[r2SCAN, from the optical spectrum] LiSb2 (space group P4/mbm): Drude plasma energy ħω_p = 7.41 eV